First-principles data

tetragonal ZrTaN in P4/nmm, (001)-oriented surface, slab: large by RPBE => adsorption energy of H by RPBE 0.27 eV
orthorhombic Pd3Au5 in Cmmm, (221)-oriented surface by RPBE => adsorption energy of H by RPBE -0.24 eV